Calculated properties

Q: What does r²SCAN+rVV10 give for NbMoMn3P5 in Pnma, #62?
A: The crystallographic density D_x is 5.84 g/cm^3, the energy relative to the most stable decomposition products is 13 meV atom⁻¹, the cohesion energy is 4.80 eV atom⁻¹ and the DOS(E_F) is 0.39 per eV per atom.

Q: What does r²SCAN+rVV10 give for RhZn3Sb3 in P-3 (no spin)?
A: The crystallographic density D_x is 7.18 g/cm^3, the cohesion energy is 2.77 eV atom⁻¹ and the DOS(E_F) is 0.352 per eV per atom.

Task: estimate the r²SCAN result for YTaN in P4/nmm, #129.
Answer: crystallographic density D_x 9.91 g/cm^3, energy relative to the most stable decomposition products 27 meV atom⁻¹, cohesion energy 6.90 eV atom⁻¹ and DOS(E_F) 0.51 per eV per atom

Task: estimate the r²SCAN+rVV10 result for ZnGaPO in P3, #143.
Answer: crystallographic density D_x 4.76 g/cm^3, energy relative to the most stable decomposition products 137 meV atom⁻¹, cohesion energy 3.75 eV atom⁻¹ and DOS(E_F) 0.02 per eV per atom